Q: What does r²SCAN with HSE06 band edges give for the Au(i) defect in Au2(Se2O5)(SeO3)2 (C2/c, no. 15) (remark: further charges may be stable)?
A: The N_unpaired (q = +3) is 0.00, the N_unpaired (q = +2) is 1 and the N_unpaired (q = +1) is 0.00.

Q: What does r²SCAN with HSE06 band edges give for the Al(S) defect in chalcopyrite AgAlS2 (I-42d, no. 122) (remark: further charges may be stable)?
A: The N_unpaired (q = +3) is 0.00, the N_unpaired (q = +2) is 1, the N_unpaired (q = +1) is 0.00, the N_unpaired (q = 0) is 1 and the N_unpaired (q = -1) is 0.00.